DFT results

Cl-transfer step from adsorbed WCl₆ to the W(110) surface, WCl₆* → WCl₅* + Cl* by harmonic transition-state theory on optB88-vdW//rev-vdW-DF2 (remark: the same calculation in rev-vdW-DF2 missed its lab check on barriers; it probably has a faster way to split) => log10 of the forward rate coefficient in s⁻¹ at 200 °C 11.7, log10 of the forward rate coefficient in s⁻¹ at 300 °C 11.9, log10 of the forward rate coefficient in s⁻¹ at 400 °C 12.0, log10(k_rev/s⁻¹) at 300 °C, per site at unit coverages -19.9, log10 γ at 300 °C, γ = reaction probability per gas-surface collision 0.0
the reaction NO* → N* + O* on Si-terminated NiSi2(111) by harmonic transition-state theory on RPBE//rev-vdW-DF2 (remark: the surface itself rearranges) => log10 of the forward rate coefficient in s⁻¹ at 200 °C 9.8, log10 of the forward rate coefficient in s⁻¹ at 300 °C 10.5, log10 of the forward rate coefficient in s⁻¹ at 400 °C 11.0
SiHOCH₃* → CH₃O* + SiH* on Si-terminated NbSi₂(101̄2) by harmonic transition-state theory on optB88-vdW//rev-vdW-DF2 (remark: the same calculation in rev-vdW-DF2 missed its lab check on barriers; the surface itself rearranges) => log10 of the forward rate coefficient in s⁻¹ at 200 °C 9.5, log10 of the forward rate coefficient in s⁻¹ at 300 °C 10.1, log10 of the forward rate coefficient in s⁻¹ at 400 °C 10.4
reaction Ta(N(CH3)2)5* → Ta(CH3NCH2)(N(CH3)2)4* + H* on N-terminated ε-TaN(10-11) by harmonic transition-state theory on rev-vdW-DF2 (remark: this method missed its lab check on barriers) => log10 of the forward rate coefficient in s⁻¹ at 200 °C 10.8, log10 of the forward rate coefficient in s⁻¹ at 300 °C 11.1, log10 of the forward rate coefficient in s⁻¹ at 400 °C 11.4, log10(k_rev/s⁻¹) at 300 °C, per site at unit coverages -2.1, log10 γ at 300 °C, γ = reaction probability per gas-surface collision 0.0
CH₂CHCHCHCCH* → CHCHCHCHCCH* + H* on the Al-terminated θ-CuAl₂(001) surface by harmonic transition-state theory on rev-vdW-DF2 (remark: this method missed its lab check on barriers) => log10 of the forward rate coefficient in s⁻¹ at 200 °C 0.6, log10 of the forward rate coefficient in s⁻¹ at 300 °C 2.8, log10 of the forward rate coefficient in s⁻¹ at 400 °C 4.4, log10(k_rev/s⁻¹) at 300 °C, per site at unit coverages 1.4, log10 γ at 300 °C, γ = reaction probability per gas-surface collision 0.0
the reaction SiH4* + Br* → SiH3* + HBr* on Si-terminated TiSi(210) (axes b < c < a) by harmonic transition-state theory on optB88-vdW//rev-vdW-DF2 (remark: the same calculation in rev-vdW-DF2 missed its lab check on barriers; only an estimate, as no saddle converged) => log10 of the forward rate constant in s⁻¹ at 200 °C, per site at unit coverages -1.4, log10 of the forward rate constant in s⁻¹ at 300 °C, per site at unit coverages 1.4, log10 of the forward rate constant in s⁻¹ at 400 °C, per site at unit coverages 3.3, log10(k_rev/s⁻¹) at 300 °C, per site at unit coverages 11.8
SiI₃N(CH₃)₂(a) → SiI₂N(CH₃)₂(a) + I(a) on the Si-terminated (110) face of Mo₃Si by harmonic transition-state theory on RPBE//rev-vdW-DF2 (remark: an adsorbate has partly split; DFT didn't follow the whole path; the reactant is unbound in this method, so this means little) => log10 of the forward rate coefficient in s⁻¹ at 200 °C 13.0, log10 of the forward rate coefficient in s⁻¹ at 300 °C 13.1, log10 of the forward rate coefficient in s⁻¹ at 400 °C 13.1
AlI₄(a) → AlI₃(a) + I(a) on Al₃Sc(111)-Al/Sc by harmonic transition-state theory on optB88-vdW//rev-vdW-DF2 (remark: the same calculation in rev-vdW-DF2 missed its lab check on barriers; further bonds break past the saddle) => log10 of the forward rate coefficient in s⁻¹ at 200 °C 9.8, log10 of the forward rate coefficient in s⁻¹ at 300 °C 10.2, log10 of the forward rate coefficient in s⁻¹ at 400 °C 10.6, log10(k_rev/s⁻¹) at 300 °C, per site at unit coverages 1.3
reaction MoCp(CO)2(NO)* + O* → Mo(cyclo[CCHCHCHCH])(CO)2(NO)* + OH* on Mo(111) by harmonic transition-state theory on optB88-vdW//rev-vdW-DF2 (remark: the same calculation in rev-vdW-DF2 missed its lab check on barriers; further bonds break past the saddle) => log10 of the forward rate constant in s⁻¹ at 200 °C, per site at unit coverages 1.1, log10 of the forward rate constant in s⁻¹ at 300 °C, per site at unit coverages 3.1, log10 of the forward rate constant in s⁻¹ at 400 °C, per site at unit coverages 4.6, log10(k_rev/s⁻¹) at 300 °C, per site at unit coverages 12.3
reaction of adsorbed Al(CH₃)₂ClF with adsorbed TiF₃ to give adsorbed Ti(CH₃)F₃ and adsorbed Al(CH₃)ClF on Al-terminated γ-TiAl(110) by harmonic transition-state theory on r2SCAN+rVV10//rev-vdW-DF2 (remark: the same calculation in rev-vdW-DF2 missed its lab check on barriers; the energy of spin polarization is rev-vdW-DF2's; the saddle is only one stage's, and another may be higher; the barrier may be too low, as DFT didn't follow the whole path; DFT didn't follow the whole path; the slab's lower magnetic state isn't used) => log10 of the forward rate constant in s⁻¹ at 200 °C, per site at unit coverages 6.4, log10 of the forward rate constant in s⁻¹ at 300 °C, per site at unit coverages 7.4, log10 of the forward rate constant in s⁻¹ at 400 °C, per site at unit coverages 8.0
MoCl₂(ads) → MoCl(ads) + Cl(ads) on tetragonal MoSi₂(110) (Mo/Si termination) by harmonic transition-state theory on r2SCAN+rVV10//rev-vdW-DF2 (remark: the same calculation in rev-vdW-DF2 missed its lab check on barriers) => log10 of the forward rate coefficient in s⁻¹ at 200 °C 0.7, log10 of the forward rate coefficient in s⁻¹ at 300 °C 2.8, log10 of the forward rate coefficient in s⁻¹ at 400 °C 4.3, log10(k_rev/s⁻¹) at 300 °C, per site at unit coverages 10.1
reaction Ti(N(CH3)2)(Cp)* → Ti(Cp)* + N(CH3)2* on Si-terminated C54-TiSi2(111) by harmonic transition-state theory on optB88-vdW//rev-vdW-DF2 (remark: the same calculation in rev-vdW-DF2 missed its lab check on barriers) => log10 of the forward rate coefficient in s⁻¹ at 200 °C 7.8, log10 of the forward rate coefficient in s⁻¹ at 300 °C 8.7, log10 of the forward rate coefficient in s⁻¹ at 400 °C 9.4, log10(k_rev/s⁻¹) at 300 °C, per site at unit coverages 4.5
RhCl(CO)* → RhCl* + CO* step on Si-terminated RhSi(011), MnP prototype, with b < a < c by harmonic transition-state theory on rev-vdW-DF2 (remark: this method missed its lab check on barriers; the barrier may be far too high, as the path may not begin at the reactant's lowest pose) => log10 of the forward rate coefficient in s⁻¹ at 200 °C 2.4, log10 of the forward rate coefficient in s⁻¹ at 300 °C 4.2, log10 of the forward rate coefficient in s⁻¹ at 400 °C 5.5, log10(k_rev/s⁻¹) at 300 °C, per site at unit coverages 9.7
reaction Cu(Me-amd)* → Cu* + Me-amd* on Cu(111), Me-amd: N,N'-dimethylacetamidinate by harmonic transition-state theory on rev-vdW-DF2 (remark: this method missed its lab check on barriers; the saddle has no imaginary mode on a rigid slab) => log10 of the forward rate coefficient in s⁻¹ at 200 °C 11.3, log10 of the forward rate coefficient in s⁻¹ at 300 °C 11.5, log10 of the forward rate coefficient in s⁻¹ at 400 °C 11.7, log10(k_rev/s⁻¹) at 300 °C, per site at unit coverages 11.3, log10 γ at 300 °C, γ = reaction probability per gas-surface collision 0.0
the reaction AlH(Me-amd)* → Al(Me-amd)* + H* on Rh(111), Me-amd: N,N'-dimethylacetamidinate by harmonic transition-state theory on RPBE//rev-vdW-DF2 => log10 of the forward rate coefficient in s⁻¹ at 200 °C 13.0, log10 of the forward rate coefficient in s⁻¹ at 300 °C 13.1, log10 of the forward rate coefficient in s⁻¹ at 400 °C 13.1, log10(k_rev/s⁻¹) at 300 °C, per site at unit coverages 12.9
Ru(PF₃)₄* fragmentation step giving Ru(PF₃)₃* + PF₃* on an Ru(0001) slab by harmonic transition-state theory on optB88-vdW//rev-vdW-DF2 (remark: the same calculation in rev-vdW-DF2 missed its lab check on barriers; the saddle has no imaginary mode on a rigid slab) => log10 of the forward rate coefficient in s⁻¹ at 200 °C 11.7, log10 of the forward rate coefficient in s⁻¹ at 300 °C 11.8, log10 of the forward rate coefficient in s⁻¹ at 400 °C 11.8, log10(k_rev/s⁻¹) at 300 °C, per site at unit coverages -0.9
CoH(PF₃)₂(a) → Co(PF₃)₂(a) + H(a) on CoSi(100)-Co/Si by harmonic transition-state theory on rev-vdW-DF2 (remark: this method missed its lab check on barriers) => log10 of the forward rate coefficient in s⁻¹ at 200 °C 8.9, log10 of the forward rate coefficient in s⁻¹ at 300 °C 9.7, log10 of the forward rate coefficient in s⁻¹ at 400 °C 10.3
the reaction RuCp2* → Ru(Cp)* + (Cp)* on Ru/Si-terminated CsCl-type RuSi(110) by harmonic transition-state theory on optB88-vdW//rev-vdW-DF2 (remark: the same calculation in rev-vdW-DF2 missed its lab check on barriers; the saddle is mainly another motion than the bond's breaking) => log10 of the forward rate coefficient in s⁻¹ at 200 °C -9.1, log10 of the forward rate coefficient in s⁻¹ at 300 °C -5.2, log10 of the forward rate coefficient in s⁻¹ at 400 °C -2.5, log10(k_rev/s⁻¹) at 300 °C, per site at unit coverages -11.7, log10 γ at 300 °C, γ = reaction probability per gas-surface collision -15.9
the reaction Pt(CH3)2(cod)* → Pt(cyclo[CH2CH2CHCHCH2CHCHCH])(CH3)2* + H* on Si-terminated PtSi(011) (axes b < a < c), cod: 1,5-cyclooctadiene by harmonic transition-state theory on r2SCAN+rVV10//rev-vdW-DF2 (remark: the same calculation in rev-vdW-DF2 missed its lab check on barriers; it probably has a faster way to split) => log10 of the forward rate coefficient in s⁻¹ at 200 °C -0.9, log10 of the forward rate coefficient in s⁻¹ at 300 °C 1.5, log10 of the forward rate coefficient in s⁻¹ at 400 °C 3.3, log10(k_rev/s⁻¹) at 300 °C, per site at unit coverages -3.6, log10 γ at 300 °C, γ = reaction probability per gas-surface collision 0.0
reaction Ir(hfac)(CO)2* + O* → Ir(CO)2* + CF3C(O)2CHC(CF3)O* on Ir(111), hfac: hexafluoroacetylacetonate by harmonic transition-state theory on optB88-vdW//rev-vdW-DF2 (remark: the same calculation in rev-vdW-DF2 missed its lab check on barriers; only an estimate, as no saddle converged) => log10 of the forward rate constant in s⁻¹ at 200 °C, per site at unit coverages -7.9, log10 of the forward rate constant in s⁻¹ at 300 °C, per site at unit coverages -3.9, log10 of the forward rate constant in s⁻¹ at 400 °C, per site at unit coverages -1.1, log10(k_rev/s⁻¹) at 300 °C, per site at unit coverages -1.9
CH₃NCH₂(a) → CH₃NCH(a) + H(a) on the Si-terminated (111) face of CoSi₂ by harmonic transition-state theory on rev-vdW-DF2 (remark: this method missed its lab check on barriers) => log10 of the forward rate coefficient in s⁻¹ at 200 °C 7.0, log10 of the forward rate coefficient in s⁻¹ at 300 °C 8.3, log10 of the forward rate coefficient in s⁻¹ at 400 °C 9.2, log10(k_rev/s⁻¹) at 300 °C, per site at unit coverages 5.8, log10 γ at 300 °C, γ = reaction probability per gas-surface collision 0.0
cleavage of adsorbed CH₂C into CH₂* and C* at the IrSi(011) surface terminated by Si atoms (Miller indices for b < a < c) by harmonic transition-state theory on RPBE//rev-vdW-DF2 (remark: the barrier may be too low, as DFT didn't follow the whole path) => log10 of the forward rate coefficient in s⁻¹ at 200 °C -7.8, log10 of the forward rate coefficient in s⁻¹ at 300 °C -4.1, log10 of the forward rate coefficient in s⁻¹ at 400 °C -1.5, log10(k_rev/s⁻¹) at 300 °C, per site at unit coverages 6.2
the reaction CH2NH2* → CH2* + NH2* on Ni/Si-terminated NiSi(111) by harmonic transition-state theory on optB88-vdW//rev-vdW-DF2 (remark: the same calculation in rev-vdW-DF2 missed its lab check on barriers) => log10 of the forward rate coefficient in s⁻¹ at 200 °C 3.0, log10 of the forward rate coefficient in s⁻¹ at 300 °C 4.9, log10 of the forward rate coefficient in s⁻¹ at 400 °C 6.2, log10(k_rev/s⁻¹) at 300 °C, per site at unit coverages -3.6
H-transfer step from adsorbed CHCHCCHCHC to the Ni(111) surface, CHCHCCHCHC* → CCHCHCCHC* + H* by harmonic transition-state theory on rev-vdW-DF2 (remark: this method missed its lab check on barriers) => log10 of the forward rate coefficient in s⁻¹ at 200 °C 7.8, log10 of the forward rate coefficient in s⁻¹ at 300 °C 8.9, log10 of the forward rate coefficient in s⁻¹ at 400 °C 9.6, log10(k_rev/s⁻¹) at 300 °C, per site at unit coverages 8.0